Co in Fm-3m, (7 -1 1) surface, unreconstructed, vicinal to (100) by r2SCAN+rVV10 on rescaled PBEsol geometries (remark: not checked against measurements) => vacuum work function 4.42 eV